Computed values

Within r2SCAN+rVV10 with HSE06 band edges, the rhombohedral AgScO2(0001)/hexagonal ZnO(0001)A heterojunction is found to have an Ev(AgScO2) - Ev(ZnO) of 0.24 eV and an Ec(AgScO2) - Ec(ZnO) of 1.24 eV.
the orthorhombic SrZrO3(001)/orthorhombic ScAlN2(010) [wurtzite (10-10)] heterojunction was studied in r2SCAN+rVV10 with HSE06 band edges, where its Ev(SrZrO3) - Ev(ScAlN2) equals -1.87 eV and its Ec(SrZrO3) - Ec(ScAlN2) equals -0.78 eV.